Calculated properties

compound & space group & theory & formation energy [eV/atom] & experimental value \\
\hline
tetragonal Sr2Pa2O5Se2 & I4/mmm & r²SCAN & -3.26 & - \\
monoclinic C9H6F3NOS & P21 & r2SCAN+rVV10 & -0.43 & - \\
Er4Ni13C4 & Cmmm & r²SCAN & -0.37 & - \\
YAB (YAl3(BO3)4) & - & r²SCAN & -3.08 & - \\
monoclinic La4AuBr5 & C2/m & r2SCAN+rVV10 & -1.71 & - \\
HfRh & Immm & r²SCAN & -0.94 & HfRh (phase not stated): formation enthalpy = -191.6 kJ/mol, or -0.9929 eV/atom (calorimeter at 1400 K, high-temperature mixing calorimetry) \\
tetragonal ScTiGa6 & P4/mmm & r²SCAN & -0.42 & - \\
Sr2RhF7 & P21/c & r²SCAN & -3.29 & - \\
HfZr2Pt2 & P4/mbm & r²SCAN & -0.92 & - \\
Zr3Ti2Ga3 & P63/mcm & r²SCAN & -0.59 & - \\
FeNi4Zn5 & P4/mmm & r²SCAN & -0.19 & - \\
triclinic C17H18O & P-1 & r2SCAN+rVV10 & -0.10 & - \\
trigonal NaIn(BF4)2 & P-3 & r²SCAN & -2.94 & - \\
K2NpGeTe4 & P2/m & r2SCAN+rVV10 & -0.94 & - \\
monoclinic CdNiGe2O6 & C2/c & r2SCAN+U & -1.70 & - \\
ZrPd5Au6 & Cmmm & r²SCAN & -0.31 & - \\
orthorhombic La3Ag4Zn4 & Immm & r²SCAN & -0.29 & - \\
VCu6Zn5 & Cmmm & r²SCAN & -0.04 & - \\
orthorhombic Ba2Cu5Ga4 & Fmmm & r²SCAN & -0.22 & - \\
rhombohedral PdAu4Bi10 & R-3m & r2SCAN+rVV10 & -0.02 & - \\
monoclinic Mn7Ru6 & C2 & r²SCAN & 0.08 & - \\
monoclinic K2CeSbSe4 & P2/m & r2SCAN+rVV10 & -1.40 & - \\
monoclinic C14H10O4S2 & C2/c & r2SCAN+rVV10 & -0.27 & - \\
orthorhombic Cs2Li2HfTe4 & C222 & r2SCAN+rVV10 & -1.22 & - \\